First-principles data

| formula | symmetry | functional | refractive index in the long-wavelength limit | high-frequency dielectric constant ε_∞ | refractive index at a wavelength of 589 nm | Δn(λ → ∞) | birefringence at 589 nm | direct-transition absorption onset at α = 1 × 10⁴ cm⁻¹ [eV] | observed |
|---|---|---|---|---|---|---|---|---|---|
| chalcopyrite silver gallium sulfide | I4̄2d, no. 122 | r²SCAN shifted to the HSE06 gap | 2.43 | 5.89 | 2.60 | 0.055 | 0.032 | 2.38 | refractive index = 2.4 (chalcopyrite, mid-infrared), electronic permittivity = 5.7 (chalcopyrite), size of the birefringence = 0.053 (single crystal, negative uniaxial) |